VTaCS2 (P3m1, No. 156) by r2SCAN+rVV10 -> formation energy -1.0 eV/atom
ScZrNO2 (I212121, No. 24) by DFT (PBEsol) (remark: doubtful: two programs disagree under PBEsol) -> formation energy -2.8 eV/atom
La2RhCuB2N2 (P-4m2, No. 115) by DFT (PBEsol) -> formation energy -1.0 eV/atom
NaLa2TlTe4 (P2/m, No. 10) by DFT (PBEsol) -> formation energy -1.2 eV/atom
Ba3Ta2CrO9 (P-3m1, No. 164) by r2SCAN+rVV10 -> formation energy -3.2 eV/atom
ordered Al0.5Ga1.5NAs (R3m, No. 160) by MACE-MPA-0 (machine-learned potential) -> formation energy -0.2 eV/atom
NiTa2Se6 (C2/m, No. 12) by rVV10 -> formation energy -0.6 eV/atom
Ta3Ir3Ge2Si (P-62m, No. 189) by LAK (remark: doubtful: it includes the strain energy of another functional's geometry) -> formation energy -0.5 eV/atom
In4AlN4As (R3m, No. 160) by MACE-MPA-0 (machine-learned potential) -> formation energy -0.1 eV/atom
Au3PdIn2 (P3m1, No. 156) by DFT-LDA (remark: doubtful: it includes the strain energy of another functional's geometry) -> formation energy -0.1 eV/atom
LuHfN2 (R-3m, No. 166) by PET-OMat-S (machine-learned potential) -> formation energy -1.9 eV/atom
TiMnGaC (P-6m2) by DFT (PBEsol) -> formation energy -0.5 eV/atom
GeIn4STe6 (P-3m1, No. 164) by optB88-vdW (remark: doubtful: it includes the strain energy of another functional's geometry) -> formation energy -0.3 eV/atom
Ta4MoSe10 (Cm) by rVV10 -> formation energy -0.7 eV/atom
Ti6CuTe2 (P-62m) by SG4 -> formation energy -0.4 eV/atom
strontium hexafluoroplumbate(IV) (R-3, No. 148) by DFT (PBEsol) -> formation energy -2.7 eV/atom